Task: estimate the optB88-vdW result for a neutral In-site vacancy (site 2 of 4) in In4N3As in P3m1 (cell size N_atoms = 32).
Answer: calculated ε(lowest unoccupied) − ε(highest occupied) 0.000 eV

Q: What does GFN1-xTB (tight binding) give for As incorporated on the Ge sublattice (next to 3 Ge and 1 Si) in ordered Si0.5Ge0.5 in Cmc2_1 (site fraction 1/18)?
A: The calculated ε(lowest unoccupied) − ε(highest occupied) is 0.000 eV.

Task: estimate the r2SCAN result for P incorporated on the O sublattice (5-fold site) in palmierite-type strontium orthovanadate (site fraction 1/32).
Answer: calculated ε(lowest unoccupied) − ε(highest occupied) 1.005 eV

Q: What does PBEsol give for Ru incorporated on the Ge sublattice in chalcopyrite cadmium germanium arsenide in I-42d (Ru doping level: 25%)?
A: The calculated ε(lowest unoccupied) − ε(highest occupied) is 0.000 eV.

Q: What does PBEsol give for Ta incorporated on the Pt sublattice (site 1 of 3) in platinum(II) sulfide in P4_2/m (site fraction 1/16)?
A: The calculated ε(lowest unoccupied) − ε(highest occupied) is 0.000 eV.

Q: What does HSE06 give for Ni incorporated on the Ga sublattice in zincblende gallium antimonide (site fraction 1/16)?
A: The calculated ε(lowest unoccupied) − ε(highest occupied) is 0.000 eV and the highest spin moment of any atom is 0.878 μB.

Task: estimate the PBEsol result for Se incorporated on the Cl sublattice (site 1 of 2) in ReRb2FCl5 in I4mm (site fraction 1/20).
Answer: calculated ε(lowest unoccupied) − ε(highest occupied) 0.134 eV

Task: estimate the N12 result for Sn incorporated on the Sb sublattice (site 3 of 4) in In6PAsSb4 in P1 (site fraction 1/8).
Answer: calculated ε(lowest unoccupied) − ε(highest occupied) 0.000 eV

Task: estimate the PBEsol result for neutral As on the Ga site (site 2 of 2) in In3Ga2Al2As7 (indium gallium aluminum arsenide) in P1 (cell size N_atoms = 28).
Answer: calculated ε(lowest unoccupied) − ε(highest occupied) 0.000 eV

Task: estimate the PBEsol result for Zr incorporated on the vanadium sublattice in kagome-staircase nickel orthovanadate (site fraction 1/4).
Answer: calculated ε(lowest unoccupied) − ε(highest occupied) 0.000 eV

Task: estimate the PBEsol result for Ag substituting for Ge (site 2 of 2) in HfGe3O8 in P2/m (1 in 12).
Answer: calculated ε(lowest unoccupied) − ε(highest occupied) 0.253 eV

Q: What does HSE06 give for a neutral Si interstitial in ordered Sn0.1Ge0.1Si0.8 in P1 (cell size N_atoms = 30)?
A: The calculated ε(lowest unoccupied) − ε(highest occupied) is 0.000 eV.

Task: estimate the HSE06 result for Cl substituting for Te in Cu2HgSnTe4 in I-42m (1 in 16).
Answer: calculated ε(lowest unoccupied) − ε(highest occupied) 0.000 eV

Task: estimate the HSE06 result for a neutral Cl vacancy in Ag2PbMnCl6 in R-3 (30-atom cell).
Answer: calculated ε(lowest unoccupied) − ε(highest occupied) 0.983 eV, total spin magnetic moment of the cell 14 μB and highest spin moment of any atom 4.623 μB

Q: What does r2SCAN+rVV10 give for Sc incorporated on the Mo sublattice (10-fold site) in MoWS2Te2 in Pmm2 (site fraction 1/4)?
A: The calculated ε(lowest unoccupied) − ε(highest occupied) is 0.000 eV.

Task: estimate the HISS result for Ge incorporated on the In sublattice (site 4 of 4) in In4CdP4S in R3m (site fraction 1/16).
Answer: calculated ε(lowest unoccupied) − ε(highest occupied) 0.000 eV

Q: What does vdW-DF2 give for Al incorporated on the Ge sublattice (site 5 of 5) in Sn3Ge5Si4 in Cm (site fraction 1/15)?
A: The calculated ε(lowest unoccupied) − ε(highest occupied) is 0.000 eV.

Q: What does optPBE-vdW give for In incorporated on the Cd sublattice in Cd2HgZnSe4 (cadmium mercury zinc selenide) in Amm2 (site fraction 1/8)?
A: The calculated ε(lowest unoccupied) − ε(highest occupied) is 0.000 eV.

Q: What does HSE06 give for a neutral interstitial H atom in In6NAs5 in Cm (cell size N_atoms = 36)?
A: The calculated ε(lowest unoccupied) − ε(highest occupied) is 0.000 eV.

Task: estimate the PBEsol result for a neutral interstitial H atom in CdKSbCl6 in P312 (cell size N_atoms = 27).
Answer: calculated ε(lowest unoccupied) − ε(highest occupied) 0.770 eV

Task: estimate the r2SCAN+rVV10 result for neutral Si on the Ge site (site 5 of 5) in ordered Si0.5Ge0.3125Sn0.1875 in P3m1 (cell size N_atoms = 64).
Answer: calculated ε(lowest unoccupied) − ε(highest occupied) 0.000 eV

Q: What does HSE06+D3(BJ) give for Mn incorporated on the Te sublattice in hexagonal gallium telluride (site fraction 1/16)?
A: The calculated ε(lowest unoccupied) − ε(highest occupied) is 0.195 eV, the total spin magnetic moment of the cell is 3 μB and the highest spin moment of any atom is 4.137 μB.

Q: What does mBEEF give for a neutral Ga vacancy (site 4 of 7) in InGa7As3Sb5 in Pm (32-atom cell)?
A: The calculated ε(lowest unoccupied) − ε(highest occupied) is 0.000 eV.

Task: estimate the HSE06+D3(BJ) result for a neutral S-on-Sn antisite (next to 3 S and 3 Se) in Sn2Ge2S3Se5 in P3m1 (36-atom cell).
Answer: calculated ε(lowest unoccupied) − ε(highest occupied) 0.173 eV and calculated widest gap in the density of states around EF 0.216 eV